formula	space group	functional	net magnetization [Bohr magnetons per atom]
Ca2ZnSn3	P63/mmc, No. 194	r2SCAN	0.00
lithium metagallate (LiGaO2)	P4/nmm, No. 129	r2SCAN	0.00
Li4SrP2	R-3m, No. 166	r2SCAN	0.00
catangasite (calcium tantalum gallium silicate)	-	r2SCAN	0.00
CaRuO4	Pbcn, No. 60	r2SCAN	0.00
Sr3Ga2O6	P-1, No. 2	r2SCAN	0.00
hafnium diarsenide (HfAs2)	Pnma, No. 62	r2SCAN	0.00
FePd6Bi	Fm-3m, No. 225	r2SCAN	0.00
RbTlO2	R-3m	r2SCAN	0.00
V3Rh5	Amm2, No. 38	OFR2	0.00
Ti5Te4	I4/m, No. 87	r2SCAN+rVV10	0.00
Cd2Ge2As3P	C2, No. 5	r2SCAN+rVV10	0.00
Mg2SeS	R-3m, No. 166	r2SCAN+rVV10	0.00
LaRhTe	F-43m, No. 216	r2SCANh	0.00
Sr3Pd4As4	Pmmm, No. 47	r2SCAN	0.00
Sc4PdZn3	P4/mmm, No. 123	r2SCAN	0.00